With rev-vdW-DF2, we obtain for CH3CO/Rh(111) a Bader charge on the adsorbate (net) of -0.19 e, a ΔΦ upon adsorption (1 adsorbate per 1.01 nm²) of -0.49 eV and a largest harmonic frequency of the adsorbed species of 3038 cm^-1. With r2SCAN+rVV10, we obtain for iPrOH adsorbed on bare Ti(0001) (coverage 0.84 per nm², intact) (remark: the slab's magnetism is unchecked; the slab's magnetism is probably much exaggerated; at best metastable, as a reacted form is lower in r2SCAN+rVV10; some Bader basins are ill defined) a Bader charge on the adsorbate (net, positive for electron loss) of -0.14 e. With r2SCAN+rVV10, we obtain for PCl3 adsorbed on the α-cristobalite SiO2 (101) surface (4.9 single silanols nm⁻²) (coverage 0.61 per nm², intact) a Bader charge on the adsorbate (net, positive for electron loss) of 0.02 e and an adsorbate-induced shift of the vacuum level of -0.01 eV. With rev-vdW-DF2, we obtain for Me-amd adsorbed on Al-terminated RuAl(100) (Me-amd: N,N'-dimethylacetamidinate) a Bader charge on the adsorbate (net) of -1.01 e, a ΔΦ upon adsorption (1 adsorbate per 1.07 nm²) of -0.70 eV and a largest harmonic frequency of the adsorbed species of 3062 cm^-1. Calculations on NH2 adsorbed on 4H-SiC(0001) with monolayer H termination of the top Si atoms (coverage 1.02 per nm², intact) with r2SCAN+rVV10 (remark: at best metastable, as a reacted form is lower in r2SCAN+rVV10) yield a Bader charge on the adsorbate (net, positive for electron loss) of -0.02 e, an adsorbate-induced shift of the vacuum level of -0.11 eV and a modulus of the adsorbate's Hirshfeld-projected spin magnetic moment of 0.94 μB. Calculations on SiH2(NMe2)2 adsorbed on amorphous Al2O3 with 7.2 OH per nm² (coverage 0.90 per nm², intact) with r2SCAN+rVV10 (remark: one small patch, and a learned potential made the glass; the surface is metastable, as it has a lower form) yield a Bader charge on the adsorbate (net, positive for electron loss) of 0.03 e and an adsorbate-induced shift of the vacuum level of -0.89 eV. With r2SCAN+rVV10, we obtain for the SiCl4 adsorption complex on clean Cu(110) (coverage 0.93 per nm², intact) (remark: at best metastable, as a reacted form is lower in r2SCAN+rVV10) a Bader charge on the adsorbate (net, positive for electron loss) of -0.04 e and an adsorbate-induced work function change of -0.65 eV. Calculations on cyclic C(CC)CCCCHCH adsorbed on the Ru(10-11) surface with rev-vdW-DF2 yield a Bader charge on the adsorbate (net) of -1.49 e, a ΔΦ upon adsorption (1 adsorbate per 0.93 nm²) of -0.36 eV and a largest harmonic frequency of the adsorbed species of 3091 cm^-1. With r2SCAN+rVV10, we obtain for HNMe2 adsorbed on hydroxylated monoclinic HfO2(-111), with 2.3 terminal OH, 2.3 bridging OH and 2.3 H2O per nm² (coverage 0.76 per nm², intact) a Bader charge on the adsorbate (net, positive for electron loss) of 0.07 e and an adsorbate-induced shift of the vacuum level of -0.49 eV. With rev-vdW-DF2, we obtain for hafnium with 2 N(CH3)2 ligands on the Hf/N-terminated HfN(100) surface (remark: the program warned about an electronic state) a Bader charge on the adsorbate (net) of -0.35 e, a ΔΦ upon adsorption (1 adsorbate per 1.03 nm²) of -0.24 eV and a largest harmonic frequency of the adsorbed species of 2992 cm^-1. With r2SCAN+rVV10, we obtain for CF3 adsorbed on the hydrogen-terminated Si0.5Ge0.5(100) surface with a (2×1) dimer reconstruction and a single H on each dimer atom (coverage 0.82 per nm², intact) (remark: one random arrangement of the alloy; at best metastable, as a reacted form is lower in r2SCAN+rVV10; a bond of the surface opens) a Bader charge on the adsorbate (net, positive for electron loss) of -0.79 e, an adsorbate-induced shift of the vacuum level of 0.29 eV and a modulus of the adsorbate's Hirshfeld-projected spin magnetic moment of 0.00 μB. Calculations on Ru(acac)3 on clean Mo(110) (coverage 0.65 per nm², intact) with r2SCAN+rVV10 (remark: partly dissociated, with a bond stretched by over 18%; at best metastable, as a reacted form is lower in r2SCAN+rVV10) yield a Bader charge on the adsorbate (net, positive for electron loss) of -3.24 e, an adsorbate-induced work function change of -1.35 eV and a modulus of the adsorbate's Hirshfeld-projected spin magnetic moment of 0.00 μB. With r2SCAN+rVV10, we obtain for Pt(MeCp)Me3 adsorbed on hydroxylated wurtzite ZnO(10-10), with 3.0 terminal OH, 3.0 bridging OH and 3.0 H2O per nm² (coverage 0.75 per nm², intact) a Bader charge on the adsorbate (net, positive for electron loss) of 0.01 e and an adsorbate-induced shift of the vacuum level of -0.21 eV. Calculations on CH3C(CH3)N on the Si-terminated (111) surface of CoSi2 with rev-vdW-DF2 yield a Bader charge on the adsorbate (net) of -0.69 e, a ΔΦ upon adsorption (1 adsorbate per 1.12 nm²) of -1.00 eV and a largest harmonic frequency of the adsorbed species of 3032 cm^-1. With rev-vdW-DF2, we obtain for CH3NC(CH3)NCH/Ni(111) a Bader charge on the adsorbate (net) of -0.53 e, a ΔΦ upon adsorption (1 adsorbate per 0.85 nm²) of -1.72 eV and a largest harmonic frequency of the adsorbed species of 3060 cm^-1. With rev-vdW-DF2, we obtain for cyclic C(CH3)(NCH3)N(CH3)SiH adsorbed on the Co(0001) surface (remark: some starts fell apart, so it may be short-lived) a Bader charge on the adsorbate (net) of -0.21 e, a ΔΦ upon adsorption (1 adsorbate per 0.85 nm²) of -1.37 eV and a largest harmonic frequency of the adsorbed species of 3002 cm^-1.